Simulation summary

LiSrSF [P4/nmm] was studied in r²SCAN, where its net magnetic moment equals 0.0 μB per atom.